Task: estimate the DFT-r2SCAN result for Hf2Ta3Sb4 (Cm).
Answer: crystal density 11.52 g cm⁻³, mean NN distance 2.839 Å, a-axis length 14.71 Å, lattice constant b 3.620 Å, lattice constant c 10.34 Å and conventional-cell β 133.4 degrees

Task: estimate the DFT-r2SCAN result for H substituting for O (4-fold site) in Cd2SnO4 (Pbam) (1 in 16).
Answer: a-axis length 5.593 Å, lattice constant b 10.03 Å, lattice constant c 3.221 Å and relative variation of the volume per atom 1.735 %

Task: estimate the DFT-PBEsol result for Mg2Fe3P (R-3m) (remark: not the ground state).
Answer: average DOS within approximately ±0.4 eV of the Fermi level 0.775 states/eV per atom, degree of spin polarisation around E_F -34.58 % and highest spin moment of any atom 1.634 μ_B

Q: What does DFT-HSE06 give for the Pd_{Si} defect in ZrSiO4 (I41/amd) (on 1 of 6 sublattice sites)?
A: The calculated largest eigenvalue gap in the neighborhood of the Fermi level is 2.688 eV and the calculated energy gap between occupied and unoccupied states is 2.226 eV.
In the lab, undoped ZrSiO4 (body-centred tetragonal, I41/amd) shows a band gap of 6.5 eV (approximate).

Task: estimate the MS0 result for Ti3Fe2Al (P4/mmm).
Answer: average DOS within approximately ±0.2 eV of the Fermi level 0.470 states/eV per atom

Task: estimate the M05 result for the Cl_{Se} defect in RbCrSe2 (P-3m1) (on 1 of 18 sublattice sites) (remark: doubtful).
Answer: calculated largest eigenvalue gap in the neighborhood of the Fermi level 1.327 eV and calculated energy gap between occupied and unoccupied states 1.327 eV

Q: What does r²SCAN+D3(BJ) give for I substituting for S in In2SeS (P2/m) (1 in 8)?
A: The average of the 3 shortest interatomic distances from the doping site is 3.060 Å and the relative variation of the volume per atom is -0.537 %.

Task: estimate the DFT (LDA) result for the Al_{Ti} defect in delta′-Ti2N (12.5% Al substitution).
Answer: average DOS within approximately ±0.4 eV of the Fermi level 0.507 states/eV per atom

Task: estimate the DFT-PBEsol result for a (110)-oriented NaO surface (Cmce) (8.6 Å thick film).
Answer: calculated E_g (direct) 1.985 eV

Task: estimate the DFT-r2SCAN result for the Ru_{Al}^0 defect (10-fold site) in RuPtAl4 (R-3m) (24-atom supercell).
Answer: average outward displacement of the defect's nearest neighbors -0.009 Å and maximum host-atom displacement 0.184 Å

Q: What does DFT-PBEsol give for the Zn_{Bi}^0 defect in La2CoZnBi (P4/mmm) (30-atom supercell)?
A: The average DOS within approximately ±0.4 eV of the Fermi level is 0.522 states/eV per atom.

Task: estimate the DFT-PBEsol result for a (100)-oriented CaRuRhAs2 surface (I-4m2) (6.1 Å thick film).
Answer: WF 4.1 eV